At the LAK on r2SCAN geometries level, an O atom (bonded to 3 Ga; to 4 Ga without the defect; 1.76 Å from the defect) at interstitial H (charge -1; as a hydroxyl; nearest metals Ga at 2.3 Å, Ga at 2.3 Å, Ga at 2.4 Å, Ga at 2.5 Å and Ga at 2.9 Å) in Ga2O3 in the amorphous phase (remark: such values missed their lab check; a learned potential made the glass; metals trap two of the electrons; includes a lasting rearrangement of the glass) shows a C_Q (e²qQ/h) of ¹⁷O of 4.40 MHz. At the transition-state theory with Eckart tunneling on ωB97M-V//ωB97X-D3(BJ) level, the gas-phase protolysis Ru(Me-amd)2(CO)2 + HCOOH → Ru(Me-amd)(HCOO)(CO)2 + HMe-amd (HMe-amd: N,N'-dimethylacetamidine, Me-amd: N,N'-dimethylacetamidinate) (remark: this method missed its lab check on rates) shows a log₁₀ of the rate coefficient in cm³ molecule⁻¹ s⁻¹ at 100 °C in the high-pressure limit of -17.6, a log₁₀ of the rate coefficient in cm³ molecule⁻¹ s⁻¹ at 200 °C in the high-pressure limit of -17.1, a log₁₀ of the rate coefficient in cm³ molecule⁻¹ s⁻¹ at 300 °C in the high-pressure limit of -16.7 and a log₁₀ of the rate coefficient in cm³ molecule⁻¹ s⁻¹ at 400 °C in the high-pressure limit of -16.5. At the ωB97M-V//ωB97X-D3(BJ) level, the gas-phase protolysis MoBr4 + (CH3)2NNH2 → Mo(CH3N(CH3)NH)Br3 + HBr shows a κ_Eck at 100 °C for the highest-lying TS of 1, a κ_Eck at 200 °C for the highest-lying TS of 1, a κ_Eck at 300 °C for the highest-lying TS of 1 and a κ_Eck at 400 °C for the highest-lying TS of 1. According to rev-vdW-DF2, the reaction Ru(Me-amd)2(CO)2(g) + Al(CH3CH(CH2)CH3)3(g) → RuAl(s) + 3 CH3C(CH2)CH3(g) + 4/3 CH3CCH(g) + 4 HCN(g) + 2 CO(g) + 35/6 H2(g) (Me-amd: N,N'-dimethylacetamidinate) (remark: this method missed its lab check, putting depositions too far uphill) has an electronic reaction energy ΔEr of 12.46 eV, a reaction Gibbs energy at 200 °C with all gaseous species at partial pressures of 1 bar of 0.83 eV, a reaction Gibbs energy at 300 °C with all gaseous species at partial pressures of 1 bar of -1.19 eV and a reaction Gibbs energy at 400 °C with all gaseous species at partial pressures of 1 bar of -3.22 eV. According to r2SCAN, decohesion at a (001) layer of vanadium atoms substituting for molybdenum in MoSi2 (I4/mmm) (C11b structure, 2.44 V per nm² or 1 per 4 primitive cells of the plane, charge-neutral cell, cleaved between atomic planes 1.33 Å apart, Si-terminated on both sides, V at the relaxed surface after cleavage) has a Bader charge on V of 0.85 e, a minimum V-Si distance of 2.532 Å, a vertical position of V with respect to the outermost host atom (positive outward) of -1.14 Å and a μ(V) of 0.88 μB. According to collision theory for hard spheres 5 Å across, the gas-phase ligand exchange Hf(N(CH3)2)4 + Al(CH3)2Cl → Hf(N(CH3)2)3Cl + Al(N(CH3)2)(CH3)2 (remark: not checked against measurements; no saddle was found, and the real rate may be far lower; one step's saddle wasn't found in DFT; the pair may be trapped as a complex) has an upper bound on log10(k∞/cm³ molecule⁻¹ s⁻¹) at 100 °C of -9.6, an upper bound on log10(k∞/cm³ molecule⁻¹ s⁻¹) at 200 °C of -9.5, an upper bound on log10(k∞/cm³ molecule⁻¹ s⁻¹) at 300 °C of -9.5 and an upper bound on log10(k∞/cm³ molecule⁻¹ s⁻¹) at 400 °C of -9.5. At the r2SCAN ΔSCF on HSE06 geometries level, a Si atom (bonded to 3 O at 1.60 to 1.66 Å and 1 Si at 2.38 Å; 1.4 Å from the defect's centre; 1.4 Å into the amorphous SiO2 from the interface) at an O vacancy (charge 0; 1.9 Å into the amorphous SiO2 from the interface) in a stack of monoclinic HfO2(001)/amorphous SiO2 stack (remark: atoms' shifts narrowly missed their lab check; one small model of the interface; the frozen core made Si's shifts 12% too large in test molecules) shows a ΔBE(Si 2p) vs. the interior mean of defect-free amorphous SiO2 of -1.12 eV. At the r2SCAN ΔSCF on HSE06 geometries level, an O atom (bonded to 1 Ga at 1.84 Å, 1 Zn at 2.16 Å and 2 In at 2.22 to 2.44 Å; 2.8 Å from the defect's centre; 3.8 Å into the amorphous InGaZnO4 from the interface) at interstitial O (charge -2; 3.6 Å into the amorphous InGaZnO4 from the interface) in a stack of all-amorphous SiO2-on-InGaZnO4 stack (remark: atoms' shifts narrowly missed their lab check; one small model of the interface; includes a wider rearrangement of the stack) shows a ΔEB(O 1s) relative to the same atom in the defect-free system of -0.44 eV. According to r2SCAN, a free-standing 3.05 nm thick (10-10) film of TaN (P-6m2) (24 atomic layers, unlike faces with the top one Ta-terminated, 300 K, current along [1-210]) (remark: not checked against measurements) has a Sharvin conductance per unit width of 10.4 G₀/nm, a ballistic conductance per unit cross-sectional area of 0.265 ×10¹⁵ S/m², a ballistic G/A as a fraction of the bulk value of 7.40 and a relative conductivity σ/σ_bulk (constant-τ approximation, same τ for both) of 7.54. At the r2SCAN on HSE06 geometries level, a pair made of Ge substituting for Al and Ga substituting for Al in 2H-AlN (charge 0, spin 1/2, about Cs symmetry, nucleus: Al with 4 N at 1.86 to 1.90 Å, 3.16 Å from the atom with the most spin, mean of 2 alike) (remark: this charge is never the stable one) shows a ²⁷Al CQ of 2.01 MHz and an atomic spin population (Voronoi partitioning) of 0.010 electrons. According to r2SCAN ΔSCF on r2SCAN+rVV10 geometries, a surface O atom (bonded to Si; accepting 2 H bonds from O; 0.2 Å below the adsorbate-free surface's top heavy atom) beside reacted Al(NMe2)3 (turned into C6H20AlN3 (with H2 from the slab, on O)) on α-quartz SiO2(0001) with a geminal silanol density of 9.7 nm⁻² (surface concentration Γ = 0.70 nm⁻²) (remark: its lab check passed, but had no case like this; other products may be lower) has an EB(O 1s) (adsorbate-free surface E_vac = 0, calibrated to one experimental line) of 535.98 eV, a ΔBE(O 1s) vs. the substrate peak of -2.03 eV, an initial-state part of BE(O 1s) − BE(substrate O 1s) of -1.69 eV and a final-state (screening) contribution to the O 1s binding energy shift from the substrate line of -0.34 eV. At the DD-PBE0 on r2SCAN geometries level, an extra Co atom in amorphous As2Se3 (charge 0, mean over cells) (remark: not checked against measurements; a learned potential made the glass; an electronic state is unsure; the guest binds to a flaw of the glass in some cells; a lower path may be missing) shows an energy barrier to migrate 10 Å from the most stable site of 1.45 eV. According to RPBE on rescaled r2SCAN geometries, an interstitial F atom in TiB2 (P6/mmm) (p(F2) = 1 bar, compound formation neglected) (remark: not checked against measurements) has a log10 of the equilibrium concentration of dissolved F in atoms per host atom at 100 °C of -61.2, a log10 of the equilibrium concentration of dissolved F in atoms per host atom at 400 °C of -36.0 and a log10 of the equilibrium concentration of dissolved F in atoms per host atom at 800 °C of -24.3. At the rev-vdW-DF2 level, the breakup of surface-bound SiHCH3 into an adsorbed SiCH3 fragment and one hydrogen adatom on the scandium/silicon-terminated (010) face of ScSi (c the shortest axis, b the longest) (remark: this method missed its lab check) shows a forward barrier Ea,fwd, referenced to the adsorbed reactant of 0.44 eV. According to ωB97M-V/SMD//B3LYP-D4, the aqueous cleavage of the Si-O bond of Si(CH2OH)(OH)2-OSiH3 (a cluster model of a low-k film or a silane's monolayer) by HF2⁻ (3 further explicit waters, etchant at 1 mol/L, associative path) (remark: this method missed its lab check) has a contribution of the gas-phase electronic energy to Δ‡G at T = 25 °C of -82.7 kJ/mol, an implicit-solvent correction to the activation free energy at 25 °C of 56.4 kJ/mol, a ZPE part of the Gibbs barrier (25 °C) of 10.7 kJ/mol, a thermal correction to ΔH‡ at 25 °C (ZPE not included) of -3.1 kJ/mol and an entropic contribution (−TΔS‡) to the Gibbs free energy of activation at 25 °C of 59.8 kJ/mol. At the r2SCAN-D4//ωB97X-D3(BJ) level, the gas-phase protolysis AlCl2F + HCl → AlCl3 + HF (remark: the same calculation in ωB97M-V missed its lab check on activation energies; the saddle lies below the separated products) shows an enthalpy barrier at 298 K with respect to the free reactants on the singlet potential energy surface of -31.9 kJ/mol.